Computed values

When the H2O/2OH defect from one additional water molecule in amorphous In-Ga-Zn-O (cation composition 1:3:2) (Fermi level at the conduction band minimum, against water vapour) is calculated with DD-PBE0 (remark: a learned potential made the glass; not checked against measurements, and a related check on crystals missed; without dispersion), the standard deviation over sites beside voids of the formation energy (charge 0, as two hydroxyls) is 0.29 eV and the standard deviation over sites beside voids of the formation energy (charge 0, as a whole molecule) is 0.20 eV. When gaseous InF2(OH) is calculated with PBE0-D3(BJ), the shortest In-F distance, centre to ligand is 1.923 Å, the r_max(In–F), central atom to ligand is 1.935 Å, the central-atom-to-ligand In-O distance is 1.956 Å, the IAO atomic charge at the In center is 1.62 e and the Bader partial charge on the In centre is 1.99 e.